First-principles data

Compound; Space group; Method; Electron effective mass for density of states calculations [m0]; CB effective density of states at 300 K [cm^-3]; Energy offset of the second conduction band from the first [eV]; mh [m0]; Valence band DOS mass [m0]; Effective valence band density of states (300 K) [cm^-3]
O4RaW; I4_1/a; r2SCAN; 3.8; 1.8e+20; 0.00; 5.1; 12; 1.1e+21
NaTlHg2Cl8; P-1; r2SCAN+rVV10; 0.81; 1.8e+19; 1.67; 1.8; 4.4; 2.3e+20